Crystal  Symmetry  Theory  Result
Ca6S5Se  C2/m  PBEsol  lowest zone-center optical phonon frequency (negative if imaginary) 126.2 cm⁻¹; direction-averaged optical dielectric constant 5.317; orientationally averaged refractive index in the long-wavelength limit 2.306
Ge₅SSeTe₃  #8  PBEsol  lowest zone-center optical phonon frequency (negative if imaginary) 43.22 cm⁻¹